Calculated properties

We ran r²SCAN on the Ga_Al-Zr_Al complex in α-alumina in R3̄c, rhombohedral (charge +1, atom: Ga with 6 O at 1.88 to 2.10 Å, part of the defect) and found that its Ga Bader charge q (ground state) is 1.97 e.
When an O atom (bonded to 2 In and 2 Ga; 3.04 Å from the defect) at an O vacancy holding two H (charge +2; as one H on metal and a hydroxyl; the missing O was bonded to 3 Ga; nearest metals Ga at 1.8 Å, Ga at 2.3 Å, Ga at 2.7 Å, Ga at 3.0 Å and Ga at 3.0 Å) in amorphous In-Ga oxide (In:Ga = 1:2) is calculated with r²SCAN (remark: such values missed their lab check; a learned potential made the glass), the C_Q(¹⁷O) is 3.85 MHz and the EFG asymmetry parameter η is 0.49.
We ran B3LYP-D4/C-PCM on the aqueous cleavage of the Ga-N bond of GaF2(H2O)-NHGa(OH)2(H2O) (a cluster model of GaN) by HF with H3O⁺ (3 further explicit waters, etchant at 1 mol/L, its parts already together, a path on which the metal first binds the new group) (remark: this method missed its lab check; the metal has fewer neighbors than in many solids, so may react far more easily than its film; the metal may hold too few waters; ωB97M-V's barriers on metals are below measured ones; forms with a further bridge, which can be much lower, were left out) and found that its ΔG at 25 °C from the lower to the upper of the two points defining the ωB97M-V barrier is 73.3 kJ mol⁻¹.
We ran r2SCAN on HSE06 geometries on vanadium on the Ga site in IGZO in P2/m, monoclinic (Ga and Zn ordered in rows, charge 0, spin 1, about Cs symmetry, nucleus: O with 1 V at 1.89 Å, 2 Zn at 1.98 Å and 1 Ga at 2.15 Å, 1.89 Å from the atom with the most spin) and found that its eQV_zz/h at the ¹⁷O nucleus is 2.25 MHz and its spin-up minus spin-down electron count in the atom's Voronoi cell is 0.012 electrons.
When the reaction Ir(MeCp)(cod)* → Ir(cyclo[CCH2CH2CHCHCH2CH2CH])(MeCp)* + H* on Ir(211) precovered with 7.7 O per nm² (1.82 nm² cell, cod: 1,5-cyclooctadiene) is calculated with r2SCAN+rVV10//rev-vdW-DF2 (remark: the same calculation in rev-vdW-DF2 missed its lab check on clean surfaces' barriers; an adsorbed state may be short-lived), the activation barrier relative to the adsorbed reactant is 1.37 eV.
We ran HSE06 on the Mn_Ga-V_Ga complex in wurtzite gallium nitride (q = +1, S = 2, approximate C1 symmetry) (remark: a state with opposed spins is lower; the ground state is unsure) and found that its spin population summed over all Ga atoms is 0.06 electrons, its spin population summed over all Mn atoms is 2.19 electrons and its spin population summed over all N atoms is 1.75 electrons.
We ran rev-vdW-DF2 on the reaction Mo((CH3)3CN)2* → Mo((CH3)3CN)* + (CH3)3CN* on Mo/N-terminated β-Mo2N(001) (remark: this method puts whole depositions too far uphill; the program warned about an electronic state) and found that its reaction energy with each species adsorbed separately is 1.20 eV.
We ran ωB97M-V/SMD//B3LYP-D4 on the oxidation of the Si-C linkage of the cluster Si(OH)F₂-CH₃, modelling a low-dielectric-constant organosilicate, by aqueous H₂O₂ in the presence of F⁻ (+3 explicit H2O, [preassociated etchant] = 1 M, stepwise oxidation) (remark: this method missed its lab check) and found that its Gibbs energy change ΔG for forming the prereaction complex from the separated reactants at 25 °C is 9.9 kJ mol⁻¹, its first transition-state free energy with respect to infinitely separated reactants (silicon–oxygen bond formation and hydrogen transfer, 25 °C) is 36.8 kJ mol⁻¹, its free energy of the adduct intermediate relative to the isolated reactants at 25 °C is 30.5 kJ mol⁻¹ and its relative free energy of the product complex (PC) at 25 °C, with the sum of the isolated reactants set to zero is -336.4 kJ mol⁻¹.
We ran ωB97X-D3(BJ) on the reactant complex for gas-phase oxidative addition of H₂O to MoBr₄ to give MoH(OH)Br₄ (triplet state) and found that its entropy with respect to the infinitely separated reactants (298 K, 1 bar) is -125.5 J/(mol K), its Σq_Hirshfeld (atoms of reactant 1) is -0.16 e and its spin density summed over the first reactant's atoms is 1.97.
When the N_C-V_C complex in 3C-silicon carbide (3C polytype, charge -1, Cs symmetry, atom: the defect's N, with 3 Si as neighbours) is calculated with r²SCAN, the maximum eigenvalue of the atom's 3×3 on-site Hessian block (all other atoms frozen) is 26.3 eV/Å², the on-site force constant along the intermediate principal axis (all other atoms fixed) is 25.8 eV/Å² and the smallest eigenvalue of the on-site force-constant matrix with all other atoms held fixed is 10.7 eV/Å².
Measurements on Co (fcc, Fm-3m) find a work function of 5 eV. When a (132) slab of cobalt in Fm3̄m, cubic (unreconstructed (111) vicinal) is calculated with r2SCAN+rVV10 on rescaled PBEsol geometries (remark: not checked against measurements), the work function Φ is 4.58 eV.
We ran HSE06 ΔSCF on r2SCAN geometries on an O atom (neighbours Zn at 1.93 Å (which has 4 O), Zn at 2.03 Å (3 O), Zn at 2.03 Å (4 O), Zn at 2.08 Å (5 O); 3.26 Å from the defect) at an O vacancy holding one H (charge -1; as H on metal; the missing O was bonded to 1 In, 1 Ga and 2 Zn; nearest metals Zn at 1.6 Å, Zn at 1.8 Å, Ga at 2.2 Å, In at 2.3 Å and Zn at 2.6 Å) in a-InGaZnO (In:Ga:Zn = 1:3:6) (remark: not checked against measurements; a learned potential made the glass; it may ionize in a larger cell; metals trap two of the electrons, and in HSE06 such forms are almost never as stable as charge +1; without the cell's charged background, about 0.2 eV higher per unit of positive charge) and found that its core-electron binding energy shift ΔCEBE of O 1s from the O mean in the defect-free film is -0.80 eV.
We ran HSE06 on r2SCAN geometries on an O atom (bonded to 1 Ga and 2 Zn; 2.98 Å from the defect) at an O vacancy (charge 0; the missing O was bonded to 1 In and 2 Zn; nearest metals Zn at 1.6 Å, Zn at 1.7 Å, In at 1.8 Å, Zn at 2.8 Å and In at 3.0 Å) in amorphous In-Ga-Zn oxide (In:Ga:Zn = 1:1:4) (remark: such values missed their lab check; a learned potential made the glass) and found that its C_Q(¹⁷O) is 4.57 MHz.
We ran r2SCAN+rVV10 on the band of the wag of SiH2 bonded to C and Ge (mixed with the rock of CH3 bonded to Si; Si-C stretch of CH3 bonded to Si; one mode per cell) at the reacting site after the step SiH3CH3(g) → SiH2CH3* + H* (at neighbouring atoms of two dimers in one row (bare Si and bare Ge)) on clean (2 × 1) Si(001) surface (simulation cell of 2.4 nm²) (remark: the product may have lower forms) and found that its relative weight of the specified vibration in the band is 42 %.
We ran RPBE on r2SCAN geometries on Ruᵢ in Ta₄N₅ in I4/m, tetragonal (remark: not checked against measurements) and found that its solution energy of Ru relative to bulk Ru is 3.82 eV.
We ran r2SCAN with HSE06 band edges on Pd_Ti in tetragonal barium titanate (remark: the perfect host is probably unstable at 0 K; a further charge may be stable; a charge may not be stable; a lower state may be missing) and found that its lowest stable charge state is -3 e.
When an extra N atom in amorphous TaC (in one cell, at the highest saddle of the easiest endless path, with nearby atoms Ta 1.91, Ta 1.98, Ta 2.00 Å away, without zero-point energy) is calculated with PBEsol on rescaled r2SCAN geometries (remark: not checked against measurements; the glass itself settled at a site, which makes this unsure; a cell of the glass isn't fully settled; the settled glass's own saddles weren't calculated, which makes the barrier unsure; a most stable site has a host atom moved to another place, and a lower one may have been missed; the chain of hops may not join up in DFT; for H in metallic glasses such barriers are mostly above the measured ones; a learned potential made the glass), the activation barrier for diffusion is 4.46 eV.
We ran transition-state theory on r2SCAN+rVV10 on one CO2 molecule in amorphous SiO2 of low density (at one cell's bottleneck, centred 2.91 Å from the nearest atom of the undisturbed glass, closest contact O to O 2.93 Å) (remark: not checked against measurements; the glass is a bond-switching model; one of the path's saddles is unconfirmed, so the barrier may be too low; the top is approximate, as no saddle converged; uncertain by an order of magnitude or more; a real film may be far more permeable) and found that its log10 of that cell's dilute-gas permeability in mol/(m s Pa) at 200 °C is -11.4, its log10 of that cell's dilute-gas permeability in mol/(m s Pa) at 400 °C is -12.2 and its log10 of that cell's dilute-gas permeability in mol/(m s Pa) at 900 °C is -12.8.
We ran HSE06 on vanadium on the Ga site in zinc-blende gallium antimonide in F4̄3m, cubic (remark: an unsure finite-size correction; this method missed its lab check on levels) and found that its emission linewidth at 300 K for hole capture by the -1 charge state is 0.22 eV.
When the surface step Si₂H₆* + F* → SiH₃SiH₂* + HF* on Si-terminated tetragonal MoSi₂(112) with 14.5 F per nm² already adsorbed (A = 1.24 nm²) is calculated with harmonic transition-state theory on optB88-vdW//rev-vdW-DF2 (remark: the same calculation in rev-vdW-DF2 missed its lab check on clean surfaces' barriers; the surface itself rearranges; an adsorbed state may be short-lived; the layer rearranges into a higher form than its reference, and a lower one may exist; the layer has a lower arrangement that the search missed; the barrier may be too high, as the path starts above the reactants' lowest state; may include a further rebuilding of the surface), the common logarithm of the rate constant of the back reaction in s⁻¹ per site, at 300 °C and unit coverages is 0.0.
When AlCl₃* → AlCl₂* + Cl* on Al/Co-terminated CoAl(110) with 6.6 Cl/nm² preadsorbed (A = 0.91 nm²) is calculated with harmonic transition-state theory on optB88-vdW//rev-vdW-DF2 (remark: the same calculation in rev-vdW-DF2 missed its lab check on clean surfaces' barriers; the saddle has no imaginary mode on a rigid slab; the layer rearranges into a higher form than its reference, and a lower one may exist; any barrier to entering the layer is left out; may be too fast, as any rise to the separated fragments isn't counted), the log10(reaction probability per collision from the gas) at 300 °C, site blocking by the layer ignored is -2.7.
When a Zn atom (bonded to 4 O; 3.10 Å from the defect) at an O vacancy with one H 2.6 Å away (charge +1; as H on metal; the missing O was bonded to 1 In and 3 Zn; the metals nearest to the vacant site are Zn at 2.4 Å, Zn at 2.6 Å, Zn at 2.7 Å, In at 2.9 Å and Zn at 3.1 Å) in a-In-Zn-O (cation ratio In:Zn = 1:5) is calculated with r²SCAN (remark: such values missed their lab check; a learned potential made the glass; includes a lasting rearrangement of the glass; the sign means little, as η is near 1), the C_Q(⁶⁷Zn) is 27.6 MHz and the EFG asymmetry parameter η is 0.96.
When Rh diffusing by the vacancy mechanism in zirconium carbide in Fm3̄m, cubic (substituting for Zr, as a complex with a vacant Zr site) is calculated with r²SCAN, the Bader charge of Rh in the lowest-energy configuration is -0.03 e, the magnetic moment of the rhodium atom in the minimum-energy configuration is 0 Bohr magnetons, the ΔV_rel (ground state) is -7.9 Å³ and the shortest Rh-C distance in the lowest-energy state is 2.14 Å.
We ran GGA-PBEsol on a single Fe adatom on Pt(111) (remark: the same calculation in r2SCAN+rVV10 missed its lab check on barriers) and found that its lowest-barrier direction's hop activation energy is 0.225 eV.